Q: What does r2SCAN+U+rVV10 give for C2H9Cl2NNiO4 (P2_1, #4)?
A: The stiffness matrix element C44 is 16.7 GPa, the stiffness matrix element C55 is 14.9 GPa, the stiffness matrix element C66 is 16.1 GPa, the stiffness matrix element C15 is 1.0 GPa, the stiffness matrix element C25 is -0.4 GPa and the stiffness matrix element C35 is -5.3 GPa.

Task: estimate the r²SCAN result for MgCo5Zn7 (Imm2, #44).
Answer: occupation n_3d per Co atom 8.0, centroid of the occupied Co 3d PDOS (EF = 0) -2.32 eV, occupation n_3d per Zn atom 10 and centroid of the occupied Zn 3d PDOS (EF = 0) -7.48 eV

Q: What does r²SCAN give for Co7Ni3 (Amm2) (remark: metallic, and in good metals electrons carry most of the heat)?
A: The bulk/shear modulus ratio is 2.09, the longitudinal sound velocity vL is 6.23 km/s, the speed of sound (transverse waves) is 3.37 km/s, the mean sound speed is 3.76 km/s, the Debye temperature (ΘD) is 508 K and the minimum lattice thermal conductivity κ_min is 1.5 W/m-K.

Task: estimate the HSE06 result for Ca2Zn7F18 (P-1, #2).
Answer: calculated bandgap energy 6.68 eV

Task: estimate the r²SCAN result for La2YbNbO6 (P2_1/c, #14).
Answer: net spin moment 0.10 Bohr magnetons per atom

Q: What does r²SCAN give for Sc2TeSe (P-6m2)?
A: The unscreened free-electron (Drude) plasma energy is 2.76 eV, the lowest of the three principal unscreened plasma energies is 2.61 eV, the energy of the lowest plasmon mode is 8.12 eV, the localised surface plasmon Q factor (−ε1/ε2) for 633 nm light is 0.13, the solar absorptance at zero transmittance is 57 % and the T_vis of a 10 nm film is 65 %.

Task: estimate the r²SCAN result for VFe3Rh4 (Pmma).
Answer: V 3d PDOS at EF (states/eV/V atom) 1.44, Fe 3d PDOS at EF (states/eV/Fe atom) 0.92 and Rh 4d PDOS at EF (states/eV/Rh atom) 0.38

Q: What does r²SCAN give for NiBi2 (C2/m, #12)?
A: The density of electronic states at εF is 0.46 per eV per atom.